Simulation summary

Within r²SCAN ΔSCF on r²SCAN+rVV10 geometries, a Hf atom (in C6H17HfN2O; bonded to O and 2 N, and to 3 O of the surface) of the adsorbed product of the step O-Hf(NEtMe)3* + H2O → O-Hf(NEtMe)2(OH)* + HNEtMe (earlier: Hf(NEtMe)4 binds at O-H and loses NEtMe as HNEtMe) on OH-terminated amorphous HfO2 (6.7 OH nm⁻²) (coverage 0.84 per nm²) (remark: its lab check passed, but had no case like this; one small patch, and a learned potential made the glass; the product may have lower forms; less sure for a transition metal in a compound) is found to have a core-level Hf 4f7/2 binding-energy shift (relative to the substrate's own line) of -0.60 eV, an initial-state part of the Hf 4f7/2 shift (relative to the substrate's own line) of -0.74 eV and a final-state (screening) part of the Hf 4f7/2 shift (relative to the substrate's own line) of 0.14 eV.